Computed values

compound, symmetry, method, energy of mixing from Sn2SiGeO8 and Hf2SiGeO8 in the Immm structure [meV/atom]
HfSnSiGeO₈, No. 44, DFT (PBE), 10.45